hybrid DFT (HSE06) run on Rh_Pt in free-standing monolayer 1T-PtS2 (remark: such sites, shapes and spins missed their lab check) finished: separation between the Rh atom and its closest neighbour, S, for q = +1 = 2.30 angstrom, Bader charge of Rh for the defect in charge state +1 = 0.61 e, total magnetic moment (spin only) in charge state 0 = 1 Bohr magnetons, separation between the Rh atom and its closest neighbour, S, for q = 0 = 2.28 angstrom, Bader charge of Rh for the defect in charge state 0 = 0.64 e, total magnetic moment (spin only) in charge state -1 = 0.0 Bohr magnetons
DFT (r2SCAN) run on boron nitride (space group F-43m, no. 216), 1/2[1-10](111) slip, shuffle plane, p-type with a carrier density of 2×10²⁰ cm⁻³ (remark: not checked against measurements) finished: unstable stacking energy, atoms relaxed laterally as well as along the fault normal = 6972 mJ/m², position of the unstable stacking fault as a fraction of the slip vector (normal and lateral relaxation) = 0.5
DFT-PBEsol run on β-phase Si3N4 (0001) surface with areal densities of 6.0 NH2/nm² and 6.0 NH/nm², band of the Si-N stretch of NH2 bonded to Si (mixed with the motion of the slab's own bonds; one mode per cell) at the reacting site before the step Mo(CO)6 → Mo(CO)5* + CO, 1.5 nm² surface cell (remark: such values missed their lab check in r2SCAN+rVV10) finished: harmonic frequency ω = 828 cm-1
PBE0-D3(BJ)//ωB97X-D3(BJ) run on the gas-phase dissociative ionization e⁻ + BMe2(NHMe) → BMe2⁺ + NHMe + 2 e⁻ (remark: not checked against measurements) finished: thermodynamic threshold energy at 0 K = 11.48 eV
a mean-field microkinetic model on r2SCAN+rVV10//rev-vdW-DF2 (worse than guessing on published processes) run on thermal TiAl ALD on the Al-terminated (110) face of γ-TiAl with TiBr4 as the first reactant, Al(CH3)3 as the second and H2 as the third, doses: 10 Pa for 2 s then 100 Pa for 10 s then 100 Pa for 10 s, with 5 s purges (remark: this model missed its lab check; saturation is unsure, as dense layers rebuild the surface; the slab's lower magnetic state isn't used; the cycles deposit an excess of the co-reactant's metal, with solid C favoured; the co-reactant alone keeps depositing its own metal) finished: net growth per cycle of aluminum at a deposition temperature of 400 °C = 3.6 atoms/nm², net growth per cycle of titanium at a deposition temperature of 400 °C = 0.00 atoms/nm²
ωB97M-V//r2SCAN+rVV10 run on a-HfO2 with a surface OH coverage of 6.7 per nm², trichloro(cyclopentadienyl)hafnium adsorbed on a full inhibitor layer of (dimethylamino)trimethylsilane (bound by SiMe3(NMe2) + H* → SiC3H9* + C2H7N; 2.5 per nm²), surface cell area 1.19 nm² (remark: not checked against measurements; one patch of a glass that a learned potential made) finished: energy of molecular adsorption, with negative values meaning bound = -0.88 eV
ωB97M-V//r2SCAN+rVV10 run on Si(100)(2×1)-Cl, one Cl atop each dimer atom, etch step (*Ge)(*Si)SiCl2 + Cl2(g) → (*Si)SiCl3 + *GeCl (Cl2 breaking the Si-Ge back bond; once the site has reacted with 1 Cl2; Ge in place of one of the site's Si neighbours), 1.18 nm² supercell (remark: r2SCAN+rVV10 missed its lab check on barriers; a lower path may exist; includes the strain of a crowded layer) finished: E_a from the adsorbed state = 0.63 eV, E_TS relative to the separated reactants = 0.39 eV, activation barrier in the reverse direction = 3.01 eV, overall barrier height, max(E_j − E_i) for state j after state i = 0.63 eV
DFT (r2SCAN) run on bixbyite scandia, copper interstitial (remark: the guest may have taken a host atom's site) finished: r_min(Cu–O), charge state q = -1 = 1.96 angstrom